DFT results

* CsP3O8 (P-3, #147): HSE06 hybrid DFT calculated direct band gap 7.42 eV